First-principles data

When substitutional La on the Zr site paired with an O-site vacancy in tetragonal ZrSiO4 (space group I41/amd, no. 141) (charge -2, spin 1/2, about Cs symmetry, nucleus: Zr with 7 O at 2.13 to 2.32 Å, with the most spin) is calculated with r2SCAN on HSE06 geometries (remark: hardly checked against measurements for such a metal; much of the isotropic part may be the PAW potential's error; the isotropic part is numerically unsure by about 3 MHz; the orbital term is left out, and may be large; the isotropic part lacks core polarization; in a test radical the isotropic part was over 25% off the all-electron value), the isotropic ⁹¹Zr hyperfine coupling a is -10.5 MHz. When substitutional C on the O site paired with substitutional Zr on the Hf site in monoclinic HfO2 (charge +1, spin 1/2, on the O site with 3 Hf at a mean 2.08 Å, about C1 symmetry, nucleus: Zr with 6 O at 2.08 to 2.22 Å and 1 C at 2.14 Å, part of the defect, 2.14 Å from the atom with the most spin) is calculated with DD-PBE0 on HSE06 geometries (remark: the isotropic part is numerically unsure by about 3 MHz; the isotropic part lacks core polarization), the isotropic ⁹¹Zr hyperfine coupling a is -3.11 MHz. We ran PBEsol on HSE06 geometries on Pd on Zr's site in monoclinic ZrO2 (space group P21/c) (charge -3, spin 1/2, about C1 symmetry, nucleus: Zr with 7 O at 1.96 to 2.31 Å, 3.69 Å from the atom with the most spin) (remark: hardly checked against measurements for such a metal; the isotropic part is numerically unsure by about 3 MHz; the isotropic part lacks core polarization) and found that its isotropic ⁹¹Zr hyperfine coupling a is -3.96 MHz. We ran r2SCAN on HSE06 geometries on substitutional Al on the Zr site paired with substitutional N on the O site in ordered Hf0.5Zr0.5O2 (space group Pc, no. 7) (polar orthorhombic phase, Hf and Zr in alternate (001) planes, charge +3, spin 1/2, on the O site with 1 Hf and 2 Zr at a mean 2.11 Å, about C1 symmetry, nucleus: Zr with 7 O at 2.09 to 2.30 Å, 3.01 Å from the atom with the most spin) (remark: the isotropic part is numerically unsure by about 3 MHz; the isotropic part lacks core polarization; in a test radical the isotropic part was over 25% off the all-electron value) and found that its isotropic ⁹¹Zr hyperfine coupling a is -3.61 MHz. When substitutional Zr on the Al site paired with a N-site vacancy in AlN (charge -1, spin 1/2, about Cs symmetry, nucleus: Zr with 4 N at 2.12 to 2.86 Å, part of the defect and with the most spin) is calculated with DD-PBE0 on HSE06 geometries (remark: hardly checked against measurements for such a metal; much of the isotropic part may be the PAW potential's error; the isotropic part is numerically unsure by about 3 MHz; the orbital term is left out, and may be large; the isotropic part lacks core polarization), the isotropic ⁹¹Zr hyperfine coupling a is -7.16 MHz.